{"compound": "ZrGeSi", "space_group": "Cmcm", "system": "spin-orbit: if heavy", "method": "DFT (r2SCAN)", "logarithmic moment ω_log of the Eliashberg spectral function at the r2SCAN level, after any spin-orbit correction [meV]": 22.4, "electron–phonon coupling constant times mean square phonon energy [meV²]": 140}
{"compound": "InRuSc2", "space_group": "Fm-3m", "system": "spin-orbit: if heavy", "method": "DFT (r2SCAN)", "logarithmic moment ω_log of the Eliashberg spectral function at the r2SCAN level, after any spin-orbit correction [meV]": 11.7, "λ⟨ω²⟩ (r2SCAN, with any SOC correction) [meV²]": 96}